Task: estimate the MACE-MPA-0 (machine-learned potential) result for trigonal Zn2SeO (space group No. 156).
Answer: lowest zone-center optical phonon frequency (negative if imaginary) 37.54 cm^-1

Q: What does MACE-MPA-0 (machine-learned potential) give for tetragonal LiLaIn6 (space group No. 123) (under uniaxial strain of +3% in the [110] direction, other dimensions fixed)?
A: The lowest zone-center optical phonon frequency (negative if imaginary) is 42.27 cm^-1.

Task: estimate the MACE-MPA-0+D3(BJ) (machine-learned potential) result for cubic Ag2O (space group No. 224) (+1.6% (001) biaxial strain, out-of-plane dimension fixed).
Answer: lowest zone-center optical phonon frequency (negative if imaginary) 26.74 cm^-1

Task: estimate the vdW-DF-cx result for rhombohedral MoSTe (space group No. 160) ((0001) biaxial strain, ε = +1.2%).
Answer: lowest zone-center optical phonon frequency (negative if imaginary) 162.2 cm^-1

Q: What does PET-OMat-S (machine-learned potential) give for Ba2Pd4PAs3 (space group P4mm)?
A: The lowest zone-center optical phonon frequency (negative if imaginary) is 39.33 cm^-1.

Task: estimate the PBE+D3(BJ) result for monoclinic HfPt3Se8 (space group No. 12).
Answer: lowest zone-center optical phonon frequency (negative if imaginary) -66.25 cm^-1

Q: What does DFT (PBE) give for wurtzite ZnS (space group No. 186)?
A: The lowest zone-center optical phonon frequency (negative if imaginary) is 67.05 cm^-1, the average electronic part of the relative permittivity is 5.845, the directionally averaged long-wavelength refractive index is 2.418 and the optical anisotropy Δn (ne − no) is 0.023.
Experimentally, ZnS (phase not stated) has an electronic permittivity of 5.1 (square of refractive index) and a refractive index of 2.356 (Ag-activated). Experimentally, ZnS (wurtzite, P63mc) has a size of the birefringence of 0.004 (single crystal, at 1400 nm).

Q: What does DFT (PBE) give for rhombohedral SnO2 (space group No. 155)?
A: The lowest zone-center optical phonon frequency (negative if imaginary) is -49.02 cm^-1.

Q: What does MACE-MPA-0 (machine-learned potential) give for InGaSeTe (space group Cm)?
A: The lowest zone-center optical phonon frequency (negative if imaginary) is 32.76 cm^-1.

Q: What does SevenNet-0 (machine-learned potential) give for tetragonal CaYPS (space group No. 123)?
A: The lowest zone-center optical phonon frequency (negative if imaginary) is 111.9 cm^-1.

Q: What does PET-OMat-S (machine-learned potential) give for hexagonal La5Pb3Br (space group No. 193)?
A: The lowest zone-center optical phonon frequency (negative if imaginary) is 31.77 cm^-1.

Q: What does rev-vdW-DF2 give for trigonal TiO2 (space group No. 154)?
A: The lowest zone-center optical phonon frequency (negative if imaginary) is 108.0 cm^-1.

Task: estimate the rigid-ion Morse (force field) result for Ba2SrSn3O9 (space group Cmmm).
Answer: lowest zone-center optical phonon frequency (negative if imaginary) 87.28 cm^-1

Q: What does MACE-MPA-0 (machine-learned potential) give for La2YTi3O9 (space group P4/mmm)?
A: The lowest zone-center optical phonon frequency (negative if imaginary) is -125.3 cm^-1.

Q: What does MACE-MPA-0 (machine-learned potential) give for monoclinic GeSn2N4 (space group No. 11) (+1.8% shear deformation between [100] and [010])?
A: The lowest zone-center optical phonon frequency (negative if imaginary) is 67.29 cm^-1.

Q: What does MACE-MPA-0 (machine-learned potential) give for rhombohedral YInO3 (space group No. 155)?
A: The lowest zone-center optical phonon frequency (negative if imaginary) is 123.1 cm^-1.

Task: estimate the MACE-MPA-0 (machine-learned potential) result for tetragonal RuNbO4 (space group No. 119).
Answer: lowest zone-center optical phonon frequency (negative if imaginary) -67.14 cm^-1

Task: estimate the DFT (PBE) result for monoclinic GeSi2O6 (space group No. 5) (under uniaxial strain of +1% in the [001] direction).
Answer: lowest zone-center optical phonon frequency (negative if imaginary) 113.9 cm^-1

Task: estimate the SevenNet-l3i5 (machine-learned potential) result for a 2D sheet of ordered GeS0.5Se0.5 (biaxial strain ε∥ = +2%).
Answer: lowest zone-center optical phonon frequency (negative if imaginary) 62.44 cm^-1

Task: estimate the DFT (r2SCAN) result for MgCN2 (space group R-3m).
Answer: lowest zone-center optical phonon frequency (negative if imaginary) 263.1 cm^-1

Task: estimate the MACE-MPA-0+D3(BJ) (machine-learned potential) result for Sr2HfZrO6 (space group C2/m).
Answer: lowest zone-center optical phonon frequency (negative if imaginary) 76.15 cm^-1

Q: What does SevenNet-l3i5 (machine-learned potential) give for tetragonal WVN2 (space group No. 123)?
A: The lowest zone-center optical phonon frequency (negative if imaginary) is -288.9 cm^-1.

Q: What does PET-OMat-S (machine-learned potential) give for rhombohedral PbSi9 (space group No. 160)?
A: The lowest zone-center optical phonon frequency (negative if imaginary) is 41.94 cm^-1.

Q: What does PET-OMat-S (machine-learned potential) give for orthorhombic Ta5NbN6 (space group No. 44)?
A: The lowest zone-center optical phonon frequency (negative if imaginary) is 150.4 cm^-1.

Task: estimate the DFT (PBEsol) result for orthorhombic TaW (space group No. 65) ((100) biaxial strain, ε = -1.2%).
Answer: lowest zone-center optical phonon frequency (negative if imaginary) 143.9 cm^-1

Q: What does DFT (PBE) give for CuPt-type GaAs0.5Sb0.5?
A: The lowest zone-center optical phonon frequency (negative if imaginary) is 49.65 cm^-1.

Task: estimate the PET-OMAD-S (machine-learned potential) result for TiN (under uniaxial strain of +1% in the [110] direction, other dimensions fixed).
Answer: lowest zone-center optical phonon frequency (negative if imaginary) 521.2 cm^-1

Q: What does PET-OMat-S (machine-learned potential) give for tetragonal PtPdGe (space group No. 119)?
A: The lowest zone-center optical phonon frequency (negative if imaginary) is 113.6 cm^-1.

Q: What does DFT (PBE) give for Sr2TiSnO6 (space group Pmm2)?
A: The lowest zone-center optical phonon frequency (negative if imaginary) is -153.5 cm^-1, the average electronic part of the relative permittivity is 4.843 and the directionally averaged long-wavelength refractive index is 2.201.

Q: What does vdW-DF-cx give for wurtzite MgS (space group No. 186)?
A: The lowest zone-center optical phonon frequency (negative if imaginary) is 84.48 cm^-1.

Q: What does PET-OMat-S (machine-learned potential) give for orthorhombic Ti2TaCu6Pt3 (space group No. 25)?
A: The lowest zone-center optical phonon frequency (negative if imaginary) is 46.80 cm^-1.

Task: estimate the DFT (PBEsol) result for cubic Ti3AlN (space group No. 221) (under uniaxial strain of +1% in the [110] direction).
Answer: lowest zone-center optical phonon frequency (negative if imaginary) 177.0 cm^-1